Calculated properties

orthorhombic S2Sc4Te (space group Cmcm) by r²SCAN+rVV10 → shear modulus 36 GPa, Young's modulus 96 GPa
triclinic La4MgO12Ti3 (space group P-1) by HSE06 → calculated band gap 1.8 eV
triclinic CoGe3Lu8O20 (space group P1) by HSEsol → calculated least direct gap 3.15 eV, density 7.86 g/cm³, energy above competing phases 59 meV/atom
tetragonal B2Mo2Os (space group P4/mbm) by r2SCAN → formation energy -0.3 eV per atom
cubic O6Sc3Y (space group Ia-3) by SCAN → density 4.23 g/cm³
InO3Pr perovskite by the study of doping limits (r²SCAN, against HSE06's band edges) → n-type doping limit below the conduction-band bottom 0.219 eV, p-type doping limit above the valence-band top 0.69 eV
monoclinic MnO8Ta2Zn2 (space group C2/c) by r²SCAN+rVV10 → formation energy -2.5 eV per atom
hexagonal C2CdHf3 (space group P63/mmc) by r2SCAN → volume 16 Å³ per atom
FePtSb4 (space group P21/c), (001) surface by r2SCAN → surface energy 0.7 J/m²
tetragonal Cl7Cs3Mg2 (space group I4/mmm) by TDDFT on the F centre (PBE0, in an embedded cluster) → mean energy of the F centre's absorption band by TDDFT 2.63 eV, photon energy of the lowest part of the F centre's band by TDDFT 2.37 eV, splitting of the F centre's band by TDDFT 0.39 eV
Ho3Pd7Si4 (space group C2/m), (112) surface by BEEF-vdW, on RPBE's structures → adsorption energy of H by BEEF-vdW -0.24 eV, adsorption energy of O by BEEF-vdW -1.32 eV, adsorption energy of H less that of O by BEEF-vdW 1.08 eV
Be15Sn16BP32 (space group P-4), (110) surface by r2SCAN → surface energy 0.9 J/m²
monoclinic Hg8Mg8Se31TeZn16 (space group Cm) by HSEsol → net magnetic moment 0.0 μB per atom
rhombohedral Ba2Hf6O16Th (space group R-3) by HSE06 → calculated band gap 5.8 eV
rhombohedral C5Ta2Zr3 (space group R-3m) by PBEsol → density 9.68 g/cm³, energy above competing phases 6 meV/atom, states at Fermi level 0.27 per eV per atom
triclinic Ga11Se30W (space group P1) by r²SCAN+rVV10 (remark: the magnetic order is undecided) → net magnetic moment 0.0 μB per atom
MgRh3 (space group Pm-3m) by r2SCAN → density 9.74 g/cm³, energy above competing phases 71 meV/atom, cohesive energy 4.69 eV/atom, states at Fermi level 1.04 per eV per atom
orthorhombic Ba2CaO6Pd3 (space group Fmmm) by HSE06 → calculated band gap 3.1 eV
tetragonal IPdTe (space group P42/mmc) by r2SCAN → formation energy -0.4 eV per atom
Ruddlesden–Popper Sr3Ti2O7 (space group I4/mmm), Na on Sr's site by the study of a defect (r²SCAN, against HSE06's band edges) → defect's formation energy in mid-gap, under the growth that favours it 0.35 eV
triclinic As7In24IrSe48 (space group P1) by r²SCAN+rVV10 → bulk modulus 27 GPa
triclinic As7In24ReSe24 (space group P1) by r²SCAN+rVV10 → volume 28 Å³ per atom
Heusler Ni2TiGa (space group Fm-3m) by r2SCAN → mean energy of a set of vacancies 0.72 eV
trigonal K16Na16O48Te15Ti (space group P3) by r2SCAN → calculated band gap 3.3 eV
triclinic Al3Ca3N5 (space group P-1) by HSE06 → calculated band gap 3.8 eV
orthorhombic Hf2N(110) (space group Pnnm) by r2SCAN → work function 3.6 eV
hexagonal BaS3Ta(10-10) (space group P63/mmc) by r²SCAN+rVV10 → surface energy 0.4 J/m²
L21 AlAu2Sc, Va_Al⁰ by r2SCAN → change of the net moment by a vacancy 0.00 μB
hexagonal Hf5Sn3 (space group P63/mcm) by r2SCAN → formation energy -0.4 eV per atom
orthorhombic GeS (space group Cmcm) by optB86b-vdW → density 3.59 g/cm³, energy above competing phases 93 meV/atom [measured: GeS (amorphous): density = 3.31 g/cm³ (freshly precipitated powder)]
HfTe4 (space group P21/m), (001) surface by r2SCAN → surface energy 0.0 J/m²
tetragonal BaO12Sr3Ti4 (space group P4/mmm) by r²SCAN+rVV10 → formation energy -3.5 eV per atom